[transition-state theory on r2SCAN+rVV10 (no better than guessing on published processes)] bare Ru(0001) versus amorphous Si3N4 with 4.3 F and 4.3 NH per nm², initial uptake of tricarbonyl(trimethylenemethane)ruthenium after the inhibitor (dimethylamino)trimethylsilane (100 Pa; a layer with a one-molecule gap in each cell wherever it stays), precursor at 10 Pa (remark: this method missed its lab check on sticking probabilities; first steps on ideal surfaces, not a film's selectivity; one patch of a glass that a learned potential made; the limits are for a further step that takes 1 s or no time; the slab has a lower form; this approach missed its lab check on selectivity; uptake on Ru(0001) may be too high; uptake on fluorinated Si3N4 may be too low): lower limit of log10 of the uptake rate on Ru(0001) over that on fluorinated Si3N4 (250 °C) = 12.9, lower limit of log10 of the uptake rate on Ru(0001) over that on fluorinated Si3N4 (350 °C) = 11.6, upper limit of log10 of the uptake rate on Ru(0001) over that on fluorinated Si3N4 (250 °C) = 15.1, upper limit of log10 of the uptake rate on Ru(0001) over that on fluorinated Si3N4 (350 °C) = 14.3
[PBE0-D3(BJ)//ωB97X-D3(BJ)] gas-phase DEA channel RhH(OAc)2 + e⁻ → RhH(OAc)⁻ + OAc (remark: not checked against measurements): thermochemical threshold energy at 0 K = 2.21 eV
[RPBE ΔSCF on r2SCAN+rVV10 geometries] clean (110) surface of molybdenum, C atom (bonded to 2 F and C, and to 2 Mo of the surface) of intact adsorbed hexafluorobutadiene, coverage 0.89 per nm² (remark: its lab check passed, but had no case like this; at best metastable, as a reacted form is lower): core-level C 1s binding energy (from the Fermi level, calibrated to one measured line) = 287.72 eV
[PBEsol] cubic Cu in Fm-3m, molybdenum impurity atom on the (100) facet, unreconstructed, with the step along [011], on the vicinal (9 -1 1) surface with terraces 11.4 Å wide, one Mo per 7.6 Å of step, with Mo in place of a top-layer Cu atom at the step's foot (remark: converged only to about 0.04 eV): change in the work function from the clean surface's = 0.11 eV
[optB88-vdW//r2SCAN+rVV10] pristine TiN(100), reaction [C4H9O3P]H* + RuO4 → [C4H9O3P]ORuO2(OH)* at a full inhibitor layer of butylphosphonic acid (bound by BuPO3H2 → PC4H10O3* + ½ H2; 5.6 per nm²), 1.78 nm² cell (remark: not checked against measurements; an unconfirmed saddle; its electronic state is in doubt; the adsorbed precursor is ionized, so this holds only at about one per cell): activation barrier (from the adsorbed state) = 1.45 eV
[ωB97M-V without VV10//ωB97X-D3(BJ)] gaseous InH(NMe3), name: hydrido(trimethylamine)indium: dipole moment = 3.70 D
[r2SCAN on HSE06 geometries] monoclinic HfO2 in P21/c, vacancy of Hf next to a vacancy of O, charge -1, spin 1/2, on the O site with 3 Hf at a mean 2.08 Å, about C1 symmetry, nucleus: Hf with 7 O at 2.04 to 2.26 Å, 4.6 Å from the atom with the most spin (remark: this charge is never the stable one): net spin on the atom (in its Voronoi cell) = 0.002 electrons
[transition-state theory on optB88-vdW//r2SCAN+rVV10] bare Pt(111), reaction Ru(tmm)(CO)3 → Ru(tmm)(CO)2* + CO* (Ru(tmm)(CO)3 = tricarbonyl(trimethylenemethane)ruthenium) at a full inhibitor layer of bis(dimethylamino)dimethylsilane (bound by SiMe2(NMe2)2 → SiC6H17N2* + ½ H2; 1.2 per nm²), 1.67 nm² cell, gas at 10 Pa (remark: not checked against measurements; with estimated vibrations): Arrhenius activation energy of the reaction from the adsorbed state (250 °C) = 0.07 eV, log10 of the rate constant of the reaction from the adsorbed state in s⁻¹ (250 °C) = 12.4, log10 of the reverse rate constant in s⁻¹ (250 °C) = 2.9, log10 of the reaction probability per collision (250 °C) = 0.0
[rev-vdW-DF2] adsorbed Rh(CF3C(O)CC(CF3)O) on Rh(211): shortest bond from adsorbate Rh to surface Rh = 2.53 Å, shortest bond from adsorbate O to surface Rh = 2.06 Å, shortest bond from adsorbate C to surface Rh = 2.05 Å, longest O-C bond length within the adsorbate = 1.31 Å, longest C-C bond length within the adsorbate = 1.54 Å, Rh-O bond length within the adsorbate = 2.08 Å
[r2SCAN] amorphous multicomponent oxide with In, Ga and Zn cations in a mole ratio of 1:3:6, H atom (neighbours Zn at 1.81 Å (which has 5 O), Zn at 1.83 Å (4 O); nearest O at 2.18 and 2.52 Å) with the most spin in its sphere at interstitial H (charge 0; as H on metal; nearest metals Zn at 1.8 Å, Zn at 1.8 Å, Ga at 2.9 Å, Ga at 2.9 Å and Zn at 3.2 Å) (remark: a learned potential made the glass; the structure isn't a minimum in HSE06; this form is never the stable one in HSE06): isotropic ¹H hyperfine coupling = 813 MHz, principal ¹H hyperfine value (smallest in size) = 811 MHz, principal ¹H hyperfine value (middle in size) = 813 MHz, principal ¹H hyperfine value (largest in size) = 815 MHz
[rev-vdW-DF2//r2SCAN+rVV10] a-Al2O3 (7.2 OH/nm²), reaction MoCl5 → MoCl4* + Cl* at a full inhibitor layer of butylphosphonic acid (bound by BuPO3H2 + OH* → PC4H10O3* + H2O; 5.4 per nm²), less one molecule per cell,, 1.11 nm² cell (remark: not checked against measurements; an unconfirmed saddle; one patch of a glass that a learned potential made; the reference layer relaxed to a lower form; the slab has a lower form): transition-state energy (relative to the separated reactants) = 0.88 eV, activation barrier (from the adsorbed state) = 2.09 eV, shift of the transition-state energy by the inhibitor (inhibited less uninhibited surface, each at its best site) = 2.29 eV
[r2SCAN] InGaZnO4 in P2/m, Re on Ga's site, with its cations ordered, in its lowest form at each charge (remark: not checked against measurements): lowest principal value of the elastic dipole (positive if it expands the crystal) (charge +4, Fermi level at the valence band top) = 14.5 eV, middle principal value of the elastic dipole (positive if it expands the crystal) (charge +4, Fermi level at the valence band top) = 21.0 eV, highest principal value of the elastic dipole (positive if it expands the crystal) (charge +4, Fermi level at the valence band top) = 34.5 eV
[r2SCAN] monoclinic ZrO2, ruthenium-on-zirconium substitution, net spin 2 μB at charge +2 and 3 μB at charge +1 (remark: the spin is unsure; a lower electronic state was found; such energies were too low in their lab check): vertical emission energy if radiative (electron capture at charge +2) = 2.69 eV
[DD-r2SCAN] 4H-SiC, nickel-on-silicon substitution, in its lowest form at each charge (remark: not checked against measurements): relaxation volume (charge -1, Fermi level at the valence band top) = 3.1 Å³, relaxation volume (charge -1, Fermi level at the conduction band bottom) = 2.6 Å³, slope of the formation energy with tensile biaxial strain in the (001) plane (charge -1, Fermi level at the valence band top) = -46 meV/%, slope of the formation energy with tensile strain under uniaxial stress along [100] (charge -1, Fermi level at the valence band top) = -19 meV/%
[a collision-limit estimate on CCSD(T)//PBE0-D3(BJ) with Lindemann falloff] gas-phase reaction Zn(N(CH3)2)(C2H5) → Zn(N(CH3)2) + C2H5 (remark: not checked against measurements): log10 of an upper bound on the rate constant in s⁻¹ (300 °C, in 100 Pa of N2) = -8.7
[r2SCAN] amorphous multicomponent oxide with In, Ga and Zn cations in a mole ratio of 3:1:1, O atom (bonded to 4 In at 2.10 to 2.28 Å), defect-free, quenched sample 2 (remark: such values missed their lab check; a learned potential made the glass): quadrupole coupling C_Q of ¹⁷O = 2.77 MHz, field-gradient asymmetry η = 0.41
[LDA] zinc and niobium co-doped GaN, rocksalt phase, at 8.33% and 4.17% of the cation sites, respectively, stress-free, one quasi-random Ga42Zn4Nb2N48 cell (remark: not checked against measurements): lattice constant a = 4.207 Å
[LDA] t-Hf0.5Zr0.5O2:Ca (P42/nmc) with 3.12% Ca on the cation sublattice and 1.56% charge-compensating V_O on the O sublattice, clamped to the polar phase's (001) plane at 0% biaxial strain, in its own lowest orientation, one quasi-random Zr16Hf15CaO63 cell (remark: not checked against measurements): shortest edge of the pseudocubic cell = 5.001 Å, middle edge of the pseudocubic cell = 5.018 Å, longest edge of the pseudocubic cell = 5.199 Å
[a collision-limit estimate on ωB97M-V//PBE0-D3(BJ)] gas-phase reaction Zn(OMe)2 → Zn(OMe) + OMe (remark: not checked against measurements): log10 of an upper bound on the high-pressure rate constant in s⁻¹ (200 °C) = -18.7, log10 of an upper bound on the high-pressure rate constant in s⁻¹ (300 °C) = -12.2, log10 of an upper bound on the high-pressure rate constant in s⁻¹ (400 °C) = -7.6
[r2SCAN] Ga2O3 with an amorphous structure, O atom (bonded to 3 Ga; to 4 Ga without the defect; 2.45 Å from the defect) at interstitial H (charge -1; as H on metal; nearest metals Ga at 1.6 Å, Ga at 1.7 Å, Ga at 2.5 Å, Ga at 2.6 Å and Ga at 3.2 Å) (remark: such values missed their lab check; a learned potential made the glass; usually not the lowest form at this charge): quadrupole coupling C_Q of ¹⁷O = 4.41 MHz, field-gradient asymmetry η = 0.47
[r2SCAN-D4//ωB97X-D3(BJ)] gas-phase dissociative electron attachment e⁻ + SiBr(OMe) → SiBr + OCH3⁻ (remark: not checked against measurements): thermochemical threshold energy at 0 K = 3.11 eV
[scalar-relativistic LDA] an isolated pair of neutral Mg and W atoms, lowest electronic state found, spin-unrestricted (remark: unlike r2SCAN's): net number of unpaired spins (0.5 Å apart) = 2, net number of unpaired spins (1.8 Å apart) = 4
[r2SCAN-D4//ωB97X-D3(BJ)] ligand-exchange pathway from TaCl5 + SiH2I2 to TaCl4I + SiH2ClI in the gas phase (remark: not checked against measurements): activation enthalpy at 298 K (from separated reactants, singlet path) = 69.7 kJ/mol
[ωB97M-V//ωB97X-D3(BJ)] gas-phase dissociation ZnMe(vinyl)⁺ → Zn(vinyl) + CH3⁺ (remark: not checked against measurements): dissociation energy at 0 K = 4.01 eV